Computed values

r2SCAN gives cubic InAs in F-43m (stretched along [100] with all other stress components relaxed to a constant 4 GPa hydrostatic pressure, stress and strain in excess of their hydrostatic values) (remark: on a k-mesh that may miss the band edges) a calculated band gap at 12.5% tensile strain of 0.00 eV, a calculated band gap at 15% tensile strain of 0.00 eV, a calculated band gap at 17.5% tensile strain of 0.00 eV and a calculated band gap at 20% tensile strain of 0.00 eV. rev-vdW-DF2 gives the reaction Zr(CH3C(CH2)CH3)Cl3* → ZrCl3* + CH3C(CH2)CH3* on Al-terminated D023-ZrAl3(110) a dTS(Zr-C), breaking bond of 4.05 Å, a magnitude of the imaginary frequency at the transition state in the rigid-slab approximation of 84 cm^-1, a net Bader charge of the adsorbate at the transition state of -1.97 e and an E_ZPE(TS) − E_ZPE(IS) of -0.04 eV. r2SCAN+rVV10 predicts that the reaction O-H* + SiH2Cl2 → O-SiH2Cl* + HCl (first ligand exchange) on hydroxylated monoclinic-phase ZrO2 (-111), bridging OH site density 4.5 per nm² (slab model with a 1.33 nm² lateral cell) (remark: the saddle covers only part of the step) has a ZPE contribution to the surface reaction barrier Ea, referenced to the adsorbed reactant of -0.05 eV and a zero-point energy correction to the transition-state energy relative to the separated reactants of 0.02 eV. r2SCAN molecular dynamics gives the recoil ejection of HfCl from the surface of chlorinated HfO2(-111) (monoclinic) with 2.3 terminal Cl and 6.9 bridging Cl per square nanometre (single-trajectory MD, 22.82 eV recoil of the whole HfCl group along the outward surface normal, 5 Hf-O and 1 Hf-Cl bonds to the surface, Hf 2.30 Å below the highest atom, 1.31 nm² cell, 0 K, departing fragment including ligands taken along by the kicked atoms and excluding any that broke off) an elevation gain of the departing fragment at 13.02 fs of 0.58 Å, an elevation gain of the departing fragment at 23.43 fs of 1.03 Å, an elevation gain of the departing fragment at 36.77 fs of 1.56 Å, an elevation gain of the departing fragment at 51.66 fs of 2.08 Å, an elevation gain of the departing fragment at 67.17 fs of 2.56 Å and an elevation gain of the departing fragment at 85.72 fs of 3.03 Å.